bare Mo(110) versus amorphous SiO2 with 4.1 OH per nm², initial uptake of dicarbonyl(cyclopentadienyl)(ethyl)ruthenium with no inhibitor, precursor at 10 Pa / transition-state theory on optB88-vdW//r2SCAN+rVV10 (no better than guessing on published processes) (remark: r2SCAN+rVV10 missed its lab check on sticking probabilities; first steps on ideal surfaces, not a film's selectivity; one patch of a glass that a learned potential made; the slab has a lower form; this approach missed its lab check on selectivity; uptake on Mo(110) may be too high; uptake on SiO2 is rough) / log10 of the uptake rate on Mo(110) over that on SiO2 (150 °C) 3.1 / log10 of the uptake rate on Mo(110) over that on SiO2 (250 °C) 3.5 / log10 of the uptake rate on Mo(110) over that on SiO2 (350 °C) 3.8